First-principles data

amorphous SiO2 with 4.1 OH per nm², carrying the product of O-H* + Mo(cht)(CO)3 → O-Mo(CO)3(cht·H)*, reaction Mo(CO)3(cht·H)* + H2 → Mo(CO)2(cht·H)(H2)* + CO, 1.45 nm² cell; ωB97M-V//r2SCAN+rVV10 (remark: not checked against measurements; from a constrained structure, not a true saddle; one patch of a glass that a learned potential made; the slab has a lower form); transition-state energy relative to the adsorbed state 0.89 eV; ΔE_TS (vs. separated reactants) 0.70 eV
(110) surface of silicon with every outermost atom terminated by a single hydrogen atom, etch step (*Si)(*SiH)2SiH + HCl(g) → (*Si)(*SiH)SiHCl + *SiH2 (HCl breaking the Si-Si chain bond), 1.25 nm² slab model; r2SCAN+rVV10 (remark: this method missed its lab check on barriers); ΔE‡ relative to the adsorbed reactants 1.79 eV; transition state energy E_TS referenced to the free reactants 1.65 eV; reverse barrier height 1.52 eV; overall forward barrier (maximum energy rise between any two states in reaction order) 1.79 eV